Computed values

Task: estimate the r2SCAN+rVV10//rev-vdW-DF2 result for CH3CH2CHC adsorbed on Al-terminated Ni2Al3(10-11) (remark: the same calculation in rev-vdW-DF2 missed its lab check).
Answer: formation energy (against CH4(g) and H2(g)) 3.07 eV

Task: estimate the optB88-vdW//rev-vdW-DF2 result for Ir(100) with adsorbed CHC(C)O (remark: the same calculation in rev-vdW-DF2 missed its lab check).
Answer: formation energy (against CH4(g), H2O(g) and H2(g)) 3.55 eV

Task: estimate the r2SCAN+rVV10//rev-vdW-DF2 result for CH2CH2OH adsorbed on Rh(111) precovered with 1.3 hfac per nm² (1.57 nm² cell, hfac: hexafluoroacetylacetonate) (remark: the same calculation in rev-vdW-DF2 missed its lab check on clean surfaces; the slab's lower magnetic state isn't used).
Answer: formation energy (against CH4(g), H2O(g) and H2(g)) 1.03 eV

Task: estimate the HSE06 result for near-interface V_O, SiO₂ on the polar faces of Al₀.₂₅Ga₀.₇₅N (1.0 Å into the amorphous SiO2 from interface 1, the metal face, (0001), of Al0.25Ga0.75N against SiO2, at a site bonded to 1 Al + 1 Si, Fermi level at the VBM of Al0.25Ga0.75N, against O2 molecules) (remark: one site in one model; includes a wider rearrangement of the stack; not checked against measurements).
Answer: formation energy (charge +2) 1.18 eV

Q: What does rev-vdW-DF2 give for CHOH adsorbed on the Mo(321) surface precovered with 2.7 × 10^14 CH₂CHCH₂/cm² (1.11 nm² cell) (remark: this method missed its lab check on clean surfaces)?
A: The formation energy (against CH4(g), H2O(g) and H2(g)) is 1.08 eV and the change in adsorption energy from the clean surface (positive if weaker) is 0.17 eV.

Task: estimate the HSE06 (relaxed in HSE06) result for an interstitial N₂ molecule in a-GaZnO with Ga:Zn = 5:1 (at a site beside a void where it rests at charge 0 as an N2 molecule, with N bonded to no metal, and N bonded to no metal, Fermi level at the conduction band minimum, against N2 gas) (remark: a learned potential made the glass; not checked against measurements; without dispersion; one site in one model).
Answer: formation energy (charge 0) 1.60 eV

Q: What does RPBE//rev-vdW-DF2 give for CF₃C(O)CHC(CF₂)OH adsorbed on the Al/Cu-terminated (001) surface of η2-CuAl, indexed with b < c < a (remark: the same calculation in rev-vdW-DF2 missed its lab check; some starts fell apart, so it may be short-lived)?
A: The formation energy (against H2O(g), CH4(g), HF(g) and H2(g)) is 10.30 eV.

Task: estimate the r2SCAN+rVV10//rev-vdW-DF2 result for RuO(EtCp) adsorbed on Ru(10-15) precovered with 11.8 O per nm² (1.35 nm² cell) (remark: the same calculation in rev-vdW-DF2 missed its lab check on clean surfaces; the layer rearranges into a higher form than its reference, and a lower one may exist; the search may have missed a lower arrangement of the layer).
Answer: formation energy (against Ru(s), CH4(g), H2O(g) and H2(g)) 8.00 eV

Task: estimate the optB88-vdW//rev-vdW-DF2 result for CH on the Al-terminated CuAl₂(001) slab (θ phase, initial N adatom density 5.5 per nm²) (1.46 nm² cell) (remark: the same calculation in rev-vdW-DF2 missed its lab check on clean surfaces; the surface itself rearranges).
Answer: formation energy (against CH4(g) and H2(g)) 0.27 eV and change in adsorption energy from the clean surface (positive if weaker) -0.36 eV